Computed values

NaAlSe2 (space group I-42d), (110) surface, 9.4 Å film | hybrid DFT (HSE06) | average distance from each atom to its closest neighbor: 2.464 Å | film thickness measured between the outermost atomic centers: 8.107 Å | minimum interatomic distance: 2.244 Å